First-principles data

## SiO2/Si3N4 interface, Si atom (bonded to 1 O at 1.64 Å and 3 N at 1.71 to 1.77 Å; 3.1 Å from the defect's centre; 1.7 Å into the amorphous Si3N4 from the interface) at an N dangling bond (backed by two Si) with Se in place of the N (charge +1; spin moment 1 μB; 4.2 Å into the amorphous Si3N4 from the interface) in a stack
HSE06 ΔSCF results
remark: atoms' shifts narrowly missed their lab check; one small model of the interface; the mean of any spin-split line; the frozen core made Si's shifts 12% too large in test molecules
silicon 2p binding energy minus its average over the interior of the amorphous Si3N4 lacking the defect: 0.88 eV

## a-GaZnO (Ga:Zn = 1:2), Zn atom (neighbours O at 1.93, 1.98 and 2.02 Å; H at 1.69 Å; nearest metal Zn at 2.86 Å; 1.69 Å from the defect) at an O vacancy holding one H (charge 0; as H on metal; the missing O was bonded to 1 Ga and 2 Zn; nearest metals Zn at 1.2 Å, Ga at 1.7 Å, Zn at 2.5 Å, Zn at 3.3 Å and Ga at 3.4 Å)
DFT (r2SCAN) results
remark: not checked against measurements; a learned potential made the glass; it may ionize in a larger cell; the isotropic part lacks core polarization; this form is never the stable one in HSE06
isotropic value of the ⁶⁷Zn hyperfine A tensor: 77.9 MHz
principal ⁶⁷Zn HFCC (smallest in magnitude): 70.3 MHz
⁶⁷Zn HFC tensor principal value of intermediate magnitude: 72.6 MHz
largest-magnitude ⁶⁷Zn A-tensor principal component: 90.7 MHz

## monoclinic ZrO2 (P21/c), Y on Zr's site next to interstitial H, charge +1, spin 1/2, about C1 symmetry, nucleus: O with 3 Zr at 2.06 to 2.14 Å, 4.96 Å from the atom with the most spin
hybrid DFT (HSE06) results
remark: a lower, rearranged state exists
isotropic part of the ¹⁷O hyperfine tensor: -3.27 MHz
uniaxial hyperfine constant b of the oxygen-17 nucleus (A∥ = a + 2b): -3.72 MHz
¹⁷O NQCC: 0.68 MHz
EFG asymmetry parameter η: 0.62
integrated spin magnetization in the atom's Voronoi volume: 0.021 electrons
site-projected net spin of s character (PAW sphere): 0.001 electrons

## *CoI → *Co + *I on the mixed Co/Si-terminated CoSi2(110) surface
r2SCAN+rVV10//rev-vdW-DF2 results
remark: this method puts whole depositions too far uphill
surface reaction energy ΔE, each adsorbate in its own cell: -0.27 eV

## O-vacancy defect near the Al-doped HfO2/SiO2/Si(001) interfaces, 0.2 Å into the amorphous HfO2 from interface 3, the second interface of SiO2 with HfO2, total charge 0, reaction: the O vacancy + H2 → 2 H on its cations
HISS results
remark: one path at one site in one model; not checked against measurements
ΔE_IS vs. neutral site + H2(g): -0.03 eV
ΔE_TS vs. neutral site + H2(g): 0.39 eV
relative energy of the final state (zero: separated neutral site and H2 gas molecule): -0.10 eV

## orthorhombic MoN (Pnma), Ar_{i} migration, at rest Ar takes a site of N and pushes that atom out, in the fastest direction, along [010], under 1 bar of Ar, as if the solution stayed dilute and no compound formed
PBEsol + harmonic transition-state theory on rescaled r2SCAN geometries and vibrations results
remark: not checked against measurements; the defect's cell may have distorted, which slightly raises its energy; the small cell strains the interstitial, raising its energy; the barrier along one axis is at rougher settings; one hop wasn't confirmed by a DFT saddle, so a barrier may be higher
common logarithm of the permeability coefficient in atoms per metre per second at 100 °C: -191.3
common logarithm of the permeability coefficient in atoms per metre per second at 400 °C: -99.5
common logarithm of the permeability coefficient in atoms per metre per second at 800 °C: -57.0

## gas-phase reaction RhF4 → RhF3 + F
a collision-limit estimate on CCSD(T)//PBE0-D3(BJ) with Lindemann falloff results
remark: not checked against measurements; a large T1 diagnostic; the program warned about an electronic state
log10 of the upper-bound first-order rate constant (s⁻¹) at 300 °C under 100 Pa of N2: -8.6

## reaction Ru(C2H5)Cp(CO)2(g) + 14 H2O(g) → Ru(s) + 7 CO2(g) + 2 CO(g) + 19 H2(g)
RPBE//rev-vdW-DF2 results
remark: this method missed its lab check, putting depositions too far uphill
E_elec(products) − E_elec(reactants): 7.46 eV
Δ_rG at 200 °C, p_i = 1 bar for every gas: -2.84 eV
Δ_rG at 300 °C, p_i = 1 bar for every gas: -4.27 eV
Δ_rG at 400 °C, p_i = 1 bar for every gas: -5.75 eV

## amorphous InGaZnO_x (In/Ga/Zn molar ratio 10/1/1), O atom (bonded to 2 In and 1 Ga; 2.86 Å from the defect) at an O vacancy (charge +2; the missing O was bonded to 3 In and 1 Ga; nearest metals Ga at 2.2 Å, In at 2.3 Å, In at 2.8 Å and Ga at 3.9 Å)
HSE06 on r2SCAN geometries results
remark: such values missed their lab check; a learned potential made the glass; includes a lasting rearrangement of the glass
¹⁷O quadrupolar coupling constant C_Q: 3.23 MHz

## bare monoclinic-phase HfO2 (001) substrate, F atom (bonded to B) of intact adsorbed BF3, coverage 0.95 per nm²
PBEsol ΔSCF on r2SCAN+rVV10 geometries results
remark: not checked against measurements; the surface is metastable, as it has a lower form; partly dissociated, with a bond stretched by over 18%; at best metastable, as a reacted form is lower; a bond of the surface opens
F 1s binding energy shift relative to F bonded to B in gas-phase BF3: -2.75 eV

## 2H-WS2:V (P63/mmc, [V] = 5.7×10²⁰ cm⁻³, 3.12% of W sites), bulk layered crystal, periodic array of neutral dopants, at the undoped r2SCAN+rVV10 lattice, no spin-orbit coupling
TASK on r2SCAN+rVV10 geometries results
remark: the same calculation in HSE06 missed its lab check
hole optical mass: 0.757 m₀
Drude plasma frequency: 1.02 eV

## decomposition of *RhCl(PF3)2 to *RhCl(PF3) and *PF3 on CH3-modified Rh(211) (CH3 coverage 7.9 nm⁻²), 1.78 nm² cell
rev-vdW-DF2 results
remark: this method missed its lab check on clean surfaces' barriers; the layer rearranges into a higher form than its reference, and a lower one may exist; the search may have missed a lower arrangement of the layer; only an estimate, as no saddle converged
transition-state level on the energy profile, with the gas-phase reactant as zero: -0.81 eV

## NH2O⁻-induced Si–C bond scission in Si(OH)F2–CH3 (low-k OSG cluster model) in aqueous solution, 3 further explicit waters, etchant at 1 mol/L, associative path
ωB97M-V/SMD//B3LYP-D4 results
remark: this method missed its lab check
Gibbs energy of activation at 25 °C taken as the largest increase from the reactants or any preceding minimum on or off the reaction path: 124.0 kJ mol⁻¹
log10(k_Eyring/s⁻¹) per bond at 25 °C with 1 mol/L etchant: -8.9
log10 k_Eyring (second order, per bond, k in L mol⁻¹ s⁻¹, dilute limit, 25 °C): -2.5

## clean platinum (111) surface, ordered monolayer of the phosphonic acid C12H27O3P (R-PO(OH)2 → RPO3H* + ½ H2, R = dodecyl)
rev-vdW-DF2 results
remark: this kind of calculation missed its lab check; at one density or more, includes a rearrangement of the surface
most stable coverage by energy per molecule (among 3.75, 4.28 and 5): 3.75 molecules/nm²

## cubic Al3Sc (Pm-3m), B atoms dispersed at random in the lattice interstices, 5.8 per 100 lattice sites
DFT-PBEsol results
d_min(B–B): 2.99 Å
minimum interatomic distance r_min for B-Sc pairs: 2.18 Å
minimum interatomic distance r_min for B-Al pairs: 2.05 Å
d_min(Sc–Sc): 3.74 Å
minimum interatomic distance r_min for Sc-Al pairs: 2.76 Å
d_min(Al–Al): 2.80 Å

## gaseous CH3SiH(CH3)SiHClCH3
ωB97X-D3(BJ) results
μ: 1.69 D